DFT results

Task: estimate the r2SCAN+rVV10//rev-vdW-DF2 result for the reaction cyclo[CCHCHCHCH]* + O* → cyclo[CCCHCHCH]* + OH* on Mo(111) (remark: the same calculation in rev-vdW-DF2 missed its lab check).
Answer: activation energy Ea (reference: reactants adsorbed separately) 1.04 eV

Task: estimate the RPBE//rev-vdW-DF2 result for RuOF4(a) + SiH3(a) → RuOF3(a) + SiH3F(a) on a Ru(0001) surface (remark: only an estimate, as no saddle converged; a reactant or product has no intact minimum).
Answer: activation energy Ea (reference: reactants adsorbed separately) 0.54 eV